First-principles data

rev-vdW-DF2 predicts that an antiparallel bilayer of Bi2SeTe2 midway between AbCaB CbAcB and AbCaB AcBaC stacking (site order: bottom to top, uppercase = anion) (remark: not checked against measurements; sensitive to the choice of valence shells) has an energy relative to AbCaB CbAcB stacking of 30.76 meV per unit cell and a distance from the top atomic plane of the lower layer to the bottom atomic plane of the upper layer of 3.162 Å.